Q: What does r2SCAN+rVV10 give for RbNdTe4 (space group P4/nbm) (remark: 4f levels left out)?
A: The convex hull distance ΔE_hull is 0.0 meV atom⁻¹, the theoretical density is 5.65 g/cm³ and the ΔEf with SOC is -1.134 eV/atom.

Q: What does r2SCAN with spin–orbit coupling give for Cu2ScInO4 (space group P-3m1) (remark: The undoped crystal's own electrons and holes change the coefficient by 10 μV/K or more up to 10¹⁹ per cm³ at 900 K, and the second set's often at heavier doping and lower temperature too. Those values hang on the gap, and on giving electrons and holes the same relaxation time. r2SCAN usually makes a gap too narrow. HSE06 gives these bands a gap of 2.10 eV)?
A: The undoped Seebeck coefficient at 600 K in the density-of-states scattering model is -830 μV/K and the undoped Seebeck coefficient at 900 K in the density-of-states scattering model is -552 μV/K.

Q: What does r2SCAN with spin–orbit coupling give for hole transport in KSnSb (space group P6_3mc) (remark: The undoped crystal's own electrons and holes change the coefficient by 10 μV/K or more up to 10¹⁸ per cm³ at 600 K and up to 10¹⁹ at 900 K, and the second set's often at heavier doping and lower temperature too. Those values, of which some even have their sign reversed, hang on the gap, and on giving electrons and holes the same relaxation time. r2SCAN usually makes a gap too narrow. HSE06 gives these bands a gap of 0.64 eV)?
A: The thermopower at 600 K for a doping level of 1e+18 cm⁻³ is 345 μV/K, the thermopower at 600 K for a doping level of 1e+19 cm⁻³ is 271 μV/K and the thermopower at 600 K for a doping level of 1e+20 cm⁻³ is 119 μV/K.

Task: estimate the r2SCAN with spin–orbit coupling result for electrons as charge carriers in CaSb2Te4 (space group R-3m) (remark: The undoped crystal's own electrons and holes change the coefficient by 10 μV/K or more up to 10¹⁸ per cm³ at 600 K and up to 10¹⁹ at 900 K, and the second set's often at heavier doping and lower temperature too. Those values hang on the gap, and on giving electrons and holes the same relaxation time. r2SCAN usually makes a gap too narrow. HSE06 gives these bands a gap of 0.53 eV).
Answer: thermopower at 600 K for a doping level of 1e+18 cm⁻³ -318 μV/K, thermopower at 600 K for a doping level of 1e+19 cm⁻³ -235 μV/K, thermopower at 600 K for a doping level of 1e+20 cm⁻³ -111 μV/K and thermopower at 600 K for a doping level of 1e+21 cm⁻³ -51 μV/K

Task: estimate the r2SCAN result for inverse spinel magnesium orthostannate (space group Imma).
Answer: Mg RMS displacement per axis at 298 K 0.071 Å, Sn RMS displacement per axis at 298 K 0.058 Å and O RMS displacement per axis at 298 K 0.070 Å

Task: estimate the HSE06 with spin–orbit coupling result for electrons as charge carriers in CaSn(PO4)2 (space group C2/m).
Answer: thermopower at 900 K for a doping level of 1e+18 cm⁻³ -595 μV/K, thermopower at 900 K for a doping level of 1e+19 cm⁻³ -398 μV/K, thermopower at 900 K for a doping level of 1e+20 cm⁻³ -211 μV/K and thermopower at 900 K for a doping level of 1e+21 cm⁻³ -86 μV/K

Q: What does r2SCAN+rVV10 give for PtOF2 (space group Pca21) (remark: without LO-TO splitting)?
A: The highest Γ-point phonon frequency is 715 cm^-1.

Q: What does r2SCAN and r2SCAN+rVV10 give for AgCd2GaTe4 (space group I-42m)?
A: The maximum Pockels coefficient r_max is 7.20 pm/V, the maximum n³r is 179 pm/V and the highest n³r normalized by the relative permittivity in the field direction is 16.0 pm/V.